Calculations on Br diffusing interstitially in cubic iridium [Fm-3m, #225] with r²SCAN (remark: not checked against measurements; the small cell strains the interstitial, raising its energy; the small cell strains the saddle, raising its energy) yield a migration energy for three-dimensional diffusion excluding zero-point energy of 1.34 eV and an activation barrier for 3D migration including zero-point vibrational energy of 1.32 eV.

Calculations on a free-standing (100) film of 8 cation layers cut from polar orthorhombic (Pca21) Hf0.5Zr0.5O2 (polar axis c, Hf and Zr in alternate planes, bare) with r2SCAN+rVV10 (remark: not checked against measurements) yield an interlayer separation Δz between cation planes 7 and 8 (plane 1 at the positive polar surface) of 2.664 angstrom.